Simulation summary

Compound  Space group  System  Functional  Remark  Substitution energy [eV]
vanadium germanide V$_{7}$Ge  Pm$\bar{3}$  substitutional Al impurity at the Ge site (Al$_{\mathrm{Ge}}$), 1/4 substitution  MS0  doubtful: it includes the strain energy of another functional's geometry  1.07
UNi$_{4}$Zn intermetallic  F$\bar{4}$3m  substitutional Cu impurity at the Ni site (Cu$_{\mathrm{Ni}}$), 1/16 substitution  LDA  -  0.59
Zr$_{5}$Ru$_{6}$Al intermetallic  C2/m  substitutional Hf impurity at the Zr site (Hf$_{\mathrm{Zr}}$) (site 3 of 3), 1/10 substitution  optB88-vdW  doubtful: it includes the strain energy of another functional's geometry  -0.29
La3Cu4Al4  I-42m  Co substituting for Cu, 1 in 12  LDA  doubtful: it includes the strain energy of another functional's geometry  0.45